Computed values

DFT-PBEsol predicts that Sr<sub>3</sub>Ge<sub>2</sub>O<sub>7</sub> (space group I4/mmm, No. 139) has a volume of 12 Å³ per atom.